First-principles data

r2SCAN meta-GGA predicts that EuZrS3 in Pnma has a vibrational free energy (50 K) of 33 meV/atom, a vibrational free energy (100 K) of 29 meV/atom, a vibrational free energy (200 K) of 10 meV/atom, a vibrational free energy (298 K) of -20 meV/atom, a vibrational free energy (600 K) of -152 meV/atom and a vibrational free energy (1000 K) of -388 meV/atom.
r2SCAN meta-GGA gives MgMnCr4Se8 in F-43m a vibrational free energy (50 K) of 34 meV/atom, a vibrational free energy (100 K) of 30 meV/atom, a vibrational free energy (200 K) of 13 meV/atom, a vibrational free energy (298 K) of -14 meV/atom, a vibrational free energy (600 K) of -142 meV/atom and a vibrational free energy (1000 K) of -370 meV/atom.
r2SCAN meta-GGA gives Ti2FePdSb2 in I-42d a vibrational free energy (50 K) of 35 meV/atom, a vibrational free energy (100 K) of 32 meV/atom, a vibrational free energy (200 K) of 16 meV/atom, a vibrational free energy (298 K) of -10 meV/atom, a vibrational free energy (600 K) of -134 meV/atom and a vibrational free energy (1000 K) of -356 meV/atom.
r2SCAN+rVV10 predicts that Ba₃Zn₂P₄ in C2/m has a vibrational free energy (50 K) of 29 meV/atom, a vibrational free energy (100 K) of 24 meV/atom, a vibrational free energy (200 K) of 3 meV/atom, a vibrational free energy (298 K) of -29 meV/atom, a vibrational free energy (600 K) of -171 meV/atom and a vibrational free energy (1000 K) of -419 meV/atom.
r2SCAN+rVV10 gives Mn₃PtS₈ in R3̄m a vibrational free energy (50 K) of 45 meV/atom, a vibrational free energy (100 K) of 43 meV/atom, a vibrational free energy (200 K) of 31 meV/atom, a vibrational free energy (298 K) of 9 meV/atom, a vibrational free energy (600 K) of -97 meV/atom and a vibrational free energy (1000 K) of -297 meV/atom.
r2SCAN meta-GGA predicts that YCuZnAs₂ in P3m1 has a vibrational free energy (50 K) of 26 meV/atom, a vibrational free energy (100 K) of 22 meV/atom, a vibrational free energy (200 K) of 0.0 meV/atom, a vibrational free energy (298 K) of -33 meV/atom, a vibrational free energy (600 K) of -178 meV/atom and a vibrational free energy (1000 K) of -429 meV/atom.
r2SCAN meta-GGA gives caesium trivanadate (CsV₃O₈) in P2₁/m a vibrational free energy (50 K) of 73 meV/atom, a vibrational free energy (100 K) of 71 meV/atom, a vibrational free energy (200 K) of 60 meV/atom, a vibrational free energy (298 K) of 42 meV/atom, a vibrational free energy (600 K) of -48 meV/atom and a vibrational free energy (1000 K) of -222 meV/atom.
r2SCAN+rVV10 gives PtSe₄ in P2₁/c a vibrational free energy (50 K) of 27 meV/atom, a vibrational free energy (100 K) of 23 meV/atom, a vibrational free energy (200 K) of 1 meV/atom, a vibrational free energy (298 K) of -31 meV/atom, a vibrational free energy (600 K) of -175 meV/atom and a vibrational free energy (1000 K) of -424 meV/atom.